DFT results

silanol-bearing α-cristobalite SiO2(101) (4.9 single SiOH/nm²), one impact of a neutral 50 eV Ar atom, incident along the normal, on a line that passes 0.60 Å from H 0.1 Å above the top and 1.31 Å from O 0.3 Å below the top, slab at 0 K / PBEsol on r2SCAN geometries (remark: not checked against measurements; a longer run might end differently; the slab is thin for this impact; one trajectory, not a mean) / lasting energy change of the relaxed slab holding the Ar and whatever left it, at rest, relative to the untouched slab and the free projectile: 6.25 eV
hydroxylated monoclinic HfO2(-111), with 2.3 terminal OH and 2.3 bridging OH per nm², after 4.6 exchanges per nm² of OH for F, one impact of a neutral 50 eV Ar atom, incident along the normal, aimed at a point 0.1 Å from the highest Hf atom, on a line that passes 1.88 Å from F 0.6 Å above the top and 0.10 Å from Hf 0.4 Å below the top, slab at 0 K / PBEsol on r2SCAN geometries (remark: not checked against measurements; the pseudopotentials make the closest collision's repulsion too high; one trajectory, not a mean; too near zero to tell its sign) / energy of the relaxed post-impact slab and all outgoing species at rest, relative to the initial slab plus the isolated projectile: 0.00 eV
adsorbate-free buckled-dimer Si(100)-p(2×2) surface, one impact of a neutral 50 eV Ar atom, incident at 30° from the normal, on a line that passes 0.69 Å from Si at the top and 1.27 Å from Si 1.4 Å below the top, slab at 0 K / DFT (r2SCAN) (remark: not checked against measurements; not converged with the k-mesh; one trajectory, not a mean) / energy of the relaxed post-impact slab and all outgoing species at rest, relative to the initial slab plus the isolated projectile: 9.08 eV